First-principles data

According to PBEsol (partly with r2SCAN force constants) + T-matrix and Boltzmann transport, La_Ga in corundum-type gallia (neutral charge state, relaxed off-site La, defect density 1e20 cm^-3) (remark: the same calculation in r2SCAN missed its lab check; the change in the bonds probably reaches beyond the atoms calculated) has a mean rate of pure mass-difference scattering of phonons by defects at 1.5 THz of 0.36 ns⁻¹, a mean rate of pure mass-difference scattering of phonons by defects at 2 THz of 1.6 ns⁻¹, a mean rate of pure mass-difference scattering of phonons by defects at 3 THz of 29 ns⁻¹, a mean rate of pure mass-difference scattering of phonons by defects at 4 THz of 41 ns⁻¹, a mean rate of pure mass-difference scattering of phonons by defects at 6 THz of 31 ns⁻¹ and a mean rate of pure mass-difference scattering of phonons by defects at 8 THz of 26 ns⁻¹.

At the HSE06 (partly with r2SCAN force constants) + T-matrix and Boltzmann transport level, As_Zn in ZnInGaO4 (indium gallium zinc oxide) (R3m, #160) (modeled as ordered, q = +3 defects at 1E20/cm³, no phonon scattering by electrons or holes) (remark: the same calculation in r2SCAN missed its lab check on dopants that give free carriers; the real, disordered material conducts heat much less well) shows a mean rate of pure mass-difference scattering of phonons by defects at 1.5 THz of 0.012 ns⁻¹ and a mean rate of pure mass-difference scattering of phonons by defects at 4 THz of 3.3 ns⁻¹.

At the PBEsol (partly with r2SCAN force constants) + T-matrix and Boltzmann transport level, B_Se in sphalerite zinc(II) selenide (charge state -1, 2 unpaired electrons, free-carrier scattering neglected, defect concentration 1 × 10²⁰ cm⁻³) (remark: the same calculation in r2SCAN missed its lab check on dopants that give free carriers; leaves out scattering by the defect's spin or reorientation; from a small supercell, whose images affect the defect strongly) shows a mean rate of pure mass-difference scattering of phonons by defects at 0.5 THz of 0.020 ns⁻¹, a mean rate of pure mass-difference scattering of phonons by defects at 1 THz of 0.36 ns⁻¹, a mean rate of pure mass-difference scattering of phonons by defects at 1.5 THz of 2.3 ns⁻¹, a mean rate of pure mass-difference scattering of phonons by defects at 2 THz of 11 ns⁻¹ and a mean rate of pure mass-difference scattering of phonons by defects at 3 THz of 28 ns⁻¹.

At the HSE06 (partly with r2SCAN force constants) + T-matrix and Boltzmann transport level, Cr on Sn's site in rutile SnO2 (P42/mnm) (neutral, 2 unpaired electrons, 1e20 defects/cm³) (remark: the same calculation in r2SCAN missed its lab check; leaves out scattering by the defect's spin or reorientation) shows a mean rate of pure mass-difference scattering of phonons by defects at 1.5 THz of 0.23 ns⁻¹, a mean rate of pure mass-difference scattering of phonons by defects at 2 THz of 0.78 ns⁻¹, a mean rate of pure mass-difference scattering of phonons by defects at 3 THz of 4.8 ns⁻¹, a mean rate of pure mass-difference scattering of phonons by defects at 4 THz of 22 ns⁻¹, a mean rate of pure mass-difference scattering of phonons by defects at 6 THz of 45 ns⁻¹ and a mean rate of pure mass-difference scattering of phonons by defects at 8 THz of 32 ns⁻¹.

At the r2SCAN + T-matrix and Boltzmann transport level, As on O's site in wurtzite BeO (P63mc) (neutral, 1 unpaired electron, 1e20 defects/cm³) (remark: this method missed its lab check; leaves out scattering by the defect's spin or reorientation) shows a mean rate of pure mass-difference scattering of phonons by defects at 3 THz of 3.2 ns⁻¹, a mean rate of pure mass-difference scattering of phonons by defects at 4 THz of 16 ns⁻¹, a mean rate of pure mass-difference scattering of phonons by defects at 6 THz of 280 ns⁻¹, a mean rate of pure mass-difference scattering of phonons by defects at 8 THz of 150 ns⁻¹, a mean rate of pure mass-difference scattering of phonons by defects at 12 THz of 54 ns⁻¹ and a mean rate of pure mass-difference scattering of phonons by defects at 16 THz of 77 ns⁻¹.

At the PBEsol (partly with r2SCAN force constants) + T-matrix and Boltzmann transport level, Rh_Si in beta-silicon nitride (P6_3/m, #176) (defects of charge +1 at 1 × 10²⁰ cm⁻³, no scattering by free electrons or holes) (remark: the same calculation in r2SCAN missed its lab check on dopants that give free carriers; this method makes the pure crystal's conductivity far too high) shows a mean rate of pure mass-difference scattering of phonons by defects at 2 THz of 1.4 ns⁻¹, a mean rate of pure mass-difference scattering of phonons by defects at 3 THz of 12 ns⁻¹, a mean rate of pure mass-difference scattering of phonons by defects at 4 THz of 45 ns⁻¹, a mean rate of pure mass-difference scattering of phonons by defects at 6 THz of 160 ns⁻¹, a mean rate of pure mass-difference scattering of phonons by defects at 8 THz of 79 ns⁻¹ and a mean rate of pure mass-difference scattering of phonons by defects at 12 THz of 59 ns⁻¹.

At the r2SCAN + T-matrix and Boltzmann transport level, Li_C in 3C-silicon carbide (F-43m, #216) (1 × 10²⁰ defects per cm³ in the +1 charge state, 2 unpaired spins each, lithium displaced to an interstitial-like position next to its vacated site, excluding scattering by free carriers) (remark: this method missed its lab check on dopants that give free carriers; leaves out scattering by the defect's spin or reorientation; rough, as a distortion around the defect is nearly unstable) shows a mean rate of pure mass-difference scattering of phonons by defects at 2 THz of 0.0021 ns⁻¹, a mean rate of pure mass-difference scattering of phonons by defects at 3 THz of 0.011 ns⁻¹, a mean rate of pure mass-difference scattering of phonons by defects at 4 THz of 0.035 ns⁻¹, a mean rate of pure mass-difference scattering of phonons by defects at 6 THz of 0.19 ns⁻¹, a mean rate of pure mass-difference scattering of phonons by defects at 8 THz of 0.75 ns⁻¹ and a mean rate of pure mass-difference scattering of phonons by defects at 12 THz of 1.4 ns⁻¹.

According to HSE06 (partly with r2SCAN force constants) + T-matrix and Boltzmann transport, Au_Si in zinc-blende GeSi (F-43m, #216) (modeled as ordered, q = +1 defects at 1E20/cm³, no phonon scattering by electrons or holes) (remark: the same calculation in r2SCAN missed its lab check on dopants that give free carriers; rough, as its electronic state depends on the k-points; the real, disordered material conducts heat much less well; rough, as an atom is too loosely held to be harmonic; the force constants are rough) has a mean rate of pure mass-difference scattering of phonons by defects at 0.5 THz of 0.055 ns⁻¹, a mean rate of pure mass-difference scattering of phonons by defects at 1 THz of 1.2 ns⁻¹, a mean rate of pure mass-difference scattering of phonons by defects at 1.5 THz of 13 ns⁻¹, a mean rate of pure mass-difference scattering of phonons by defects at 2 THz of 180 ns⁻¹, a mean rate of pure mass-difference scattering of phonons by defects at 3 THz of 55 ns⁻¹ and a mean rate of pure mass-difference scattering of phonons by defects at 4 THz of 38 ns⁻¹.